{"formula": "amorphous HfO2 with 6.7 OH/nm²", "case": "reaction O-[C4H12NSi]* + Hf(MeCp)2Me2 → O-Hf(MeCp)2Me* + [C4H12NSi]Me (Hf(MeCp)2Me2 = dimethylbis(methylcyclopentadienyl)hafnium) at a full inhibitor layer of bis(dimethylamino)dimethylsilane (bound by SiMe2(NMe2)2 + H* → SiC4H12N* + C2H7N; 1.7 per nm²), less one molecule per cell,, 1.19 nm² supercell", "xc": "r²SCAN+rVV10", "remark": "not checked against measurements; an unconfirmed saddle; one patch of a glass that a learned potential made; other bonds change too", "energy of the transition state with respect to the separated reactants [eV]": 1.60, "Ea from the adsorbed state [eV]": 2.91}